(001)-oriented Ag3Al surface (#15), 9.4 Å thick film; HSEsol; E_vac − EF 4.6 eV
(101)-oriented PdAg4Zn5 surface (#123), 12.1 Å thick film; r2SCAN+SOC; E_vac − EF 4.2 eV
BaCu4P2 (C2/m), (110) surface, 7.6 Å film; r2SCAN; E_vac − EF 4.5 eV
(010)-oriented Hf2PtAu surface (#11), 8.7 Å thick film; PBEsol; E_vac − EF 4.3 eV
RuRh4Al5 (P4/mmm), (101) surface, 11.7 Å film; optPBE-vdW; E_vac − EF 4.2 eV
(010)-oriented HfNiP surface (#62), 3.7 Å thick film; TM; E_vac − EF 4.3 eV
(101)-oriented Ti5Ga3 surface (#140), 4.4 Å thick film; PBEsol; E_vac − EF 4.0 eV
(010)-oriented Ta2NbP surface (#63), 4.8 Å thick film; r2SCAN; E_vac − EF 4.3 eV
(11-20)-oriented HfTi2MoN4 surface (#164), 5.9 Å thick film; r2SCAN (remark: doubtful: the cells may differ in a second way, such as a distortion that only some of them made, so their differences needn't come from the stated change); E_vac − EF 3.2 eV
Ti6C2O (P42/mnm), (001) surface, 4.6 Å film; rMS-RPBEl; E_vac − EF 3.3 eV
(100)-oriented HfTiNi2Si2 surface (#31), 5.5 Å thick film; r2SCAN; E_vac − EF 4.5 eV
(010)-oriented RhCu5Al6 surface (#65), 6.3 Å thick film; r2SCAN (remark: doubtful); E_vac − EF 4.7 eV